Calculated properties

Ge₆SSeTe₄ (P1)
functional: AK13
calculated largest energy gap near the Fermi level: 0.630 eV
calculated HOMO-LUMO energy gap ΔEHL: 0.630 eV

wurtzite carborundum
functional: optB88-vdW
energy at which optical absorption first reaches 10 per micrometre: 4.925 eV
reflectance (589 nm): 21.81 %
refractive index at 589 nm: 2.752
absorption index k at 589 nm: 0.000
refractive index at 193 nm: 3.866
absorption index k at 193 nm: 2.250
experimental value: refractive index 2.6686 (2H, at 500 nm)

Sc₈P₄SeS₃ (Fmm2)
functional: SG4
remark: doubtful: it includes the strain energy of another functional's geometry
mixing energy relative to Sc₂PSe and Sc₂PS in the Pmmn structure: 3.390 meV per atom

SrRh₂Sn₂ (P4/nmm), (1 0 0) facet, thickness t = 4.5 Å
functional: HSE
electron work function: 3.58 eV